Calculated properties

MgGaAlSe2TeS [No. 1] by DFT (LDA) => heat of formation -0.8 eV atom⁻¹
ScNbGe [P4/nmm] by DFT-PBEsol => heat of formation -0.7 eV atom⁻¹
TlBr [P63/mmc], (10-10) surface, 11.6 Å film by DFT-HSE06 => specific surface energy 0.1 J/m²
ScCo4Zn [No. 216], neutral cobalt on the scandium site, 24-atom cell, μi = μi(pure element) by DFT-PBEsol => E_form 2.6 eV
SrPbCuO3 [No. 15] by MACE-MPA-0 (machine-learned potential) (remark: doubtful: the cell and its end members may not have kept one structure) => formation energy referenced to the Immm phases of Sr2CuO3 and Pb2CuO3 -7.747 meV/atom
Rb3KNa2Bi2 [No. 156], bismuth-site tellurium (site 1 of 2), 1/8 substitution by Hartree-Fock => total spin magnetic moment of the cell 1 μB, maximum local spin moment 0.017 μB
Rh4Co5 [I4/mmm], (110) surface, 10.8 Å film by DFT-PBEsol => specific surface energy 2.6 J/m²
LaIr2CoAl4 [No. 166], iridium-site iron, 1/8 substitution by DFT-PBEsol => density of states within about 0.4 eV of the Fermi energy 0.507 states/eV per atom
Zr3FeSi3 [C2/m], Ge substituting for Si (next to 3 Fe), 1 in 18 by DFT-r2SCAN => density of states within about 0.4 eV of the Fermi energy 0.485 states/eV per atom
Ti3TaCoAl5(110) slab [No. 99], d_slab = 7.9 Å by r2SCAN+rVV10 => density of states within about 0.2 eV of the Fermi energy 0.477 states/eV per atom, maximum local spin moment 1.291 μB
SrRhAs [P63/mmc], neutral As interstitial, 24-atom cell by DFT-r2SCAN => density of states within about 0.4 eV of the Fermi energy 0.582 states/eV per atom
Sc4PdIn3, (110)-oriented film, ca. 9 Å thick, in the ordered crystal's own setting, outermost In sites occupied by Ga by HSE12s => density of states within about 0.2 eV of the Fermi energy 0.511 states/eV per atom
Co3PtNi2(11-20) slab [No. 156], d_slab = 5.1 Å by DFT-HSE06 (remark: doubtful: the run may have ended in a false, metastable or unconverged electronic or spin state) => density of states within about 0.2 eV of the Fermi energy 0.224 states/eV per atom, spin polarization near the Fermi level 19.36 %
Zr2Pt2AlBi(110) slab [No. 122], d_slab = 4.5 Å by DFT-r2SCAN => specific surface energy 1.6 J/m²
ordered Hf0.8Ti0.2Zn [No. 123] by PET-OMAD-S (machine-learned potential) (remark: without LO-TO splitting) => highest optical phonon frequency at Γ 232 cm-1
Ra2CaWO6 [No. 225] by PET-MAD-S 1.6 (machine-learned potential) => polycrystalline longitudinal sound velocity 4.500 km/s, transverse elastic wave velocity in the polycrystal 2.620 km/s, Debye temperature derived from elastic moduli 345.4 K
Y3CoTe(110) slab [No. 11], d_slab = 13.8 Å by DFT-r2SCAN => work function Φ 3.2 eV
ZrNi4Ag [No. 216], silver-site gold, 1/4 substitution by PET-OMat-S (machine-learned potential) => substitutional energy -0.6 eV
Ta3Mo2Cr3N4 [P4mm], neutral Ta vacancy (site 3 of 3), 48-atom cell by DFT-r2SCAN (remark: doubtful) => mean outward NN displacement Δr around the defect 0.062 Å, greatest distance moved by any host atom 0.131 Å
Hf3Pd4Si4 [No. 71], silicon-site germanium (next to 6 Hf, 2 Pd and 1 Si), dopant: Ge, 25% by LDA (VWN) => density of states within about 0.4 eV of the Fermi energy 0.336 states/eV per atom
Cd4HgS4Te(100) slab [No. 44], d_slab = 6.4 Å by r2SCAN+rVV10 => computed minimum direct band gap 1.149 eV
Ir5RhAl6 [No. 65] by DFT-r2SCAN => heat of formation -1.1 eV atom⁻¹
MnGa3 [No. 136] by MACE-MPA-0 (machine-learned potential) (remark: without LO-TO splitting) => highest optical phonon frequency at Γ 265 cm-1
MgFeRh4Al2 [No. 123], neutral magnesium on the aluminum site (site 2 of 2), 32 atoms per supercell by DFT-HSE06 => density of states within about 0.4 eV of the Fermi energy 0.185 states/eV per atom, spin polarization near the Fermi level -7.23 %, total spin magnetic moment of the cell 18.44 μB, maximum local spin moment 3.679 μB